Simulation summary

* Sr2GdCu2TaO8 (space group I4/mcm): PBEsol+U, on the structure from r2SCAN+U, of the electrons alone, at long wavelengths refractive index (RI) 2.499, birefringence magnitude 0.417
* Pb3CrO6 (space group Cmc2_1): r2SCAN+U ρ 7.37 g/cm³, E_hull (compound itself excluded from the hull) 20 meV atom⁻¹